Computed values

1. cubic niobium carbide(001), 11.1 Å thin film: DFT (PBEsol) average DOS within approximately ±0.2 eV of the Fermi level 0.359 states/eV per atom
2. Ag2Ga2S3Se (P1): DFT (PBE) cell length a 5.794 angstrom, cell length b 5.887 angstrom, length of lattice vector c 6.754 angstrom, D_calc 4.798 g cm⁻³, average nearest-neighbor distance 2.394 angstrom, mean nearest-neighbour (NN) distance of selenium for a coordination number of 4 2.558 angstrom
3. Ag1 Al1 Co4 Ti2(100) (No. 65), 6.0 Å thin film: PET-OMat-S (machine-learned potential) surface energy per unit area 2.05 J/m^2
4. cobalt (Co), (0001)-oriented slab, around 12 Å in thickness: DFT (PBEsol) calculated band gap 0.00 eV